Simulation summary

compound & system & theory & remark & m_Hirshfeld(Mn) [μB] & net spin moment [μB] \\
\hline
one manganese atom on a free-standing, defect-free graphene sheet & at the transition state for passing through & r2SCAN+rVV10 & the spin state depends on the k-mesh & 1.86 & 1 \\
single Mn atom on S-deficient freestanding monolayer 1T-HfS2, one S atom removed from the top surface & at the transition state for passing through & r2SCAN+rVV10 & the spin state depends on the k-mesh & 3.96 & 3 \\